Simulation summary

## half-Heusler HfIrSb, temperature: 300
r2SCAN meta-GGA results
lattice thermal conductivity along the most conductive direction at 300 K (BTE, r2SCAN): 22.31 W/mK
worst-direction phonon thermal conductivity kph at 300 K (Boltzmann transport, r2SCAN): 22.31 W/mK
lattice thermal conductivity anisotropy ratio κ_max/κ_min at 300 K (BTE, r2SCAN): 1.00
average LTC at 300 K excluding isotope scattering, from r2SCAN Boltzmann transport calculations: 22.79 W/mK
average phonon broadening relative to mode frequency at 300 K from the BTE with the r2SCAN functional: 0.3 %
off-diagonal fraction κOD/κL at 300 K (BTE, r2SCAN): 0.0 %